crystal, space group, case, method, remark, result, lab value
SrCdS2O8, "P-3m1, trigonal", -, r2SCAN+rVV10, -, average volume per atom 14.3 A^3/atom, -
ordered In0.5Ga0.5S0.25Te0.75, "P3m1, trigonal", -, LDA, -, min. optical phonon freq. at Γ (imag. as negative) 19.86 1/cm, -
ordered In0.75Al0.25Sb0.5As0.5, "R3m, rhombohedral", (0001) in-plane biaxial strain of +1.2%, optB86b-vdW, -, "near-Fermi-level density of states (DOS, window half-width ≈ 0.2 eV) 0.042 states/eV per atom", -
Hf2Co, "P-3m1, trigonal", same cell size and shape as Hf2Ru, LDA, -, "near-Fermi-level density of states (DOS, window half-width ≈ 0.2 eV) 1.446 states/eV per atom", -
Pd3PtS4, "Fmmm, orthorhombic", -, PBEsol, -, isotropic shear modulus μ (Hill approximation) 23.24 GPa; Young's modulus (Voigt–Reuss–Hill average) 65.56 GPa; highest Γ-point phonon frequency of the simulation cell 431.7 1/cm; ΔE_mix vs. P42/mmc PtS and P42/mmc PdS -0.825 meV atom⁻¹; Poisson's ratio νH in the Hill approximation 0.411; polycrystalline longitudinal sound velocity 4.595 km/s, -
CoAg5, "Cmmm, orthorhombic", -, PBEsol, not the ground state, net spin moment 0.26 μB/atom, -
Sc2PtAg, "P4/mmm, tetragonal", -, PET-OMat-S (machine-learned potential), without LO-TO splitting, highest phonon wavenumber at q = 0 (without LO–TO splitting) 248 1/cm, -
CaRuO4, I41/a, "+1% biaxial strain in the (001) plane, other dimensions held", HSE06, -, calculated VBM–CBM gap 2.06 eV, -
HfTiRuPtSb2, "Cc, monoclinic", -, HSE06, -, calculated VBM–CBM gap 1.57 eV, -
CaIrSn, P4/nmm, -, r2SCAN, -, "near-Fermi-level density of states (DOS, window half-width ≈ 0.2 eV) 0.460 states/eV per atom", -
Mg3Au4Sn, Im-3m, -, PBEsol, -, "near-Fermi-level density of states (DOS, window half-width ≈ 0.2 eV) 0.301 states/eV per atom", -
SrAs2O6, "C2/m, monoclinic", same cell size and shape as SrV2O6, PBEsol, -, min. optical phonon freq. at Γ (imag. as negative) 82.78 1/cm; mean clamped-ion dielectric constant 3.897; direction-averaged n(0) 1.974, -
In5Ga2As7, I-4m2, -, r2SCAN, without LO-TO splitting, highest phonon wavenumber at q = 0 (without LO–TO splitting) 254 1/cm, -
Sr2LaBiO6, "R-3, rhombohedral", -, HSE06, -, calculated smallest direct gap 4.207 eV, -
LiHfIrGe, "F-43m, cubic", -, PBEsol, -, min. optical phonon freq. at Γ (imag. as negative) 162.9 1/cm; mean clamped-ion dielectric constant 16.80; direction-averaged n(0) 4.099; extraordinary minus ordinary refractive index 0.000, -
InGa2AsSb2, "P3m1, trigonal", "(0001) biaxial strain, ε∥ = -3.6%, ε⊥ = 0", LDA, -, "near-Fermi-level density of states (DOS, window half-width ≈ 0.2 eV) 0.100 states/eV per atom; elastic strain energy 32.20 meV atom⁻¹; mean in-plane stress σ∥ (positive = tensile) -5.499 GPa", -
MgAs2, I4122, -, HSE06, -, me* 0.16 mₑ, -
MnFeAl2, "P4/mmm, tetragonal", -, r2SCAN, doubtful: it relaxed to a cell whose proportions differ from the given one's by over 8%, average volume per atom 13.3 A^3/atom, -
CdHg3Se2Te2, Cmm2, -, PBEsol, -, average volume per atom 31.5 A^3/atom, -
Zr3Ti3Ge2P, P-62m, -, PBEsol, without LO-TO splitting, highest phonon wavenumber at q = 0 (without LO–TO splitting) 422 1/cm, -
VRu2Si, "P4/mmm, tetragonal", -, r2SCAN, -, "near-Fermi-level density of states (DOS, window half-width ≈ 0.2 eV) 0.669 states/eV per atom; avg. Fermi velocity vF 3.778 10⁵ m/s; directionally averaged bare plasma frequency 5.056 eV; ħω_p,ab 5.866 eV; free-carrier plasma energy in the c direction 2.804 eV; ρ × λ (directional average) 9.424 10⁻¹⁶ Ω m²", -
r-boron nitride, "R3m, rhombohedral", at 4.5 gigapascals, HSE06+BSE, -, lowest direct exciton binding energy 0.728 eV; spectral position of the lowest-energy bright exciton 5.330 eV; real part of the complex refractive index at 589 nm with excitonic effects 2.260, "BN (cubic, F-43m) at ambient pressure: refractive index 2.12; BN (hBN, P63/mmc) at ambient pressure: exciton binding energy 149 meV (single crystal, optical absorption and cathodoluminescence)"
SnSi5C4Ge2, P3m1, -, PBEsol, -, elastic stiffness constant C33 289.4 GPa; elastic stiffness constant C44 12.77 GPa; Poisson's ratio νH in the Hill approximation 0.374; Vickers hardness HV from an empirical formula 5.368 GPa, -
orthorhombic ZnSnN2, Pna21, -, PBEsol, -, average volume per atom 13.4 A^3/atom, -